compound; space group; system; functional; net spin magnetisation per cell [μ_B]; max. atomic spin moment m_s [μ_B]
Sc₂AsPO₈; I4̄m2; neutral vacant Sc site (VSc) (site 1 of 2), 36 atoms per supercell; r2SCAN meta-GGA; 2.999; 0.424